- Mg3IrAu2 (space group P4/mmm): DFT-r2SCAN unit cell dimension a 3.159 Å, cell length c 9.929 Å, ρ_calc 11.05 g cm⁻³, average nearest-neighbor distance ⟨dNN⟩ 2.755 Å, closest atom–atom distance 2.680 Å
- Sn3Ge5Se3Te5 (space group Pm), neutral Se on the Sn site (SeSn) (site 2 of 3), 32-atom supercell: DFT-HSE06 calculated energy gap between occupied and unoccupied states 0.000 eV